Sc4PtNi2Al (R-3m, #166) | hybrid DFT (HSE06) | mean atomic volume: 17.3 Å³ per atom
HgBe4SeTe4 (Cm), at 4.5 GPa | DFT (r2SCAN) | mean atomic volume: 22.1 Å³ per atom